When La<sub>3</sub>Cu<sub>4</sub>Ge<sub>4</sub> (space group I-43m) is calculated with GGA-PBEsol, the optical reflectivity at a wavelength of 589 nm is 59.41 %, the index of refraction at 589 nm is 2.796, the absorption index k at 589 nm is 3.626, the index of refraction at 193 nm is 1.074 and the absorption index k at 193 nm is 2.032.
We ran r²SCAN on HfZr<sub>2</sub>PtAu<sub>2</sub>Al<sub>3</sub> (space group Amm2) (under biaxial strain of -4.5% in the (001) plane, other dimensions fixed) and found that its optical reflectivity at a wavelength of 589 nm is 51.57 %, its index of refraction at 589 nm is 3.636, its absorption index k at 589 nm is 2.922, its index of refraction at 193 nm is 1.966 and its absorption index k at 193 nm is 2.084.
When copper monoselenide (space group R3m) is calculated with r²SCAN, the optical reflectivity at a wavelength of 589 nm is 83.59 %, the index of refraction at 589 nm is 0.230, the absorption index k at 589 nm is 2.023, the index of refraction at 193 nm is 1.976 and the absorption index k at 193 nm is 1.696.
We ran r²SCAN on SrPbZnSb<sub>2</sub> (space group Cmc2<sub>1</sub>) and found that its optical reflectivity at a wavelength of 589 nm is 51.11 %, its index of refraction at 589 nm is 4.342, its absorption index k at 589 nm is 2.643, its index of refraction at 193 nm is 0.635 and its absorption index k at 193 nm is 1.998.